| Crystal | Space group | System | Functional | Remark | Energy of substitution [eV] |
|---|---|---|---|---|---|
| trigonal Co2AlSi2 | P-3m1 | copper atom occupying an aluminum lattice site, substitution level 1/6 | DFT (LDA) | doubtful: it includes the strain energy of another functional's geometry | 1.36 |
| chalcopyrite CuAlS2 | - | nickel atom occupying an aluminum lattice site, substitution level 1/8 | DFT-PBEsol | doubtful | 2.45 |
| FeAl3Si2 | Pbcn | Zn substituting for Fe, 1 in 4 | r²SCAN+rVV10 | - | 2.90 |
| monoclinic Au3Sn2Sb2 | C2/m | lithium atom occupying a gold lattice site (7-fold site), substitution level 1/12 | DFT (LDA) | doubtful: it includes the strain energy of another functional's geometry | -0.18 |
| trigonal MoN | P3m1 | titanium atom occupying a molybdenum lattice site, substitution level 1/18 | DFT-r2SCAN | - | -3.59 |
| Nb2O5 | P-1 | Sn substituting for Nb, 1 in 8 | PET-OMat-S (machine-learned potential) | - | 5.05 |
| rhombohedral SrBi2ZrO6 | R3 | tin atom occupying a bismuth lattice site (site 2 of 2), substitution level 1/8 | r²SCAN+D3(BJ)-ATM | - | 0.41 |
| orthorhombic Ti3S | Cmcm | phosphorus atom occupying a sulfur lattice site, substitution level 1/6 | N12 | - | -0.45 |
| alpha-Cu3V2O8 | P-1 | aluminum atom occupying a copper lattice site (4-fold site), substitution level 1/6 | r²SCAN+rVV10 | doubtful: it includes the strain energy of another functional's geometry | -5.14 |
| cubic Fr2RbGaF6 | Fm-3m | germanium atom occupying a gallium lattice site, substitution level 1/4 | DFT-HSE06 | - | 3.20 |
| orthorhombic Rb2Cu2TiTe4 | C222 | zinc atom occupying a copper lattice site (site 2 of 2), substitution level 1/8 | MACE-MPA-0 (machine-learned potential) | - | -0.27 |
| orthorhombic W7Mo5 | Cmmm | vanadium atom occupying a tungsten lattice site (site 2 of 3), substitution level 1/14 | r²SCAN+D3(BJ) | - | -0.47 |
| cubic Y2CoZn | Fm-3m | copper atom occupying a cobalt lattice site, substitution level 1/8 | r²SCAN+rVV10 | - | -0.72 |
| NbS | P-3m1 | Bi substituting for Nb, 1 in 18 | r²SCAN+SOC | - | 4.37 |
| tetragonal CsZn4P3 | P4/mmm | barium atom occupying a cesium lattice site, substitution level 1/4 | DFT-HSE06 | doubtful: it includes the strain energy of another functional's geometry | -0.48 |
| orthorhombic MnCo3PtNi3 | Pmm2 | palladium atom occupying a platinum lattice site, substitution level 1/4 | PET-OMat-S (machine-learned potential) | - | 0.43 |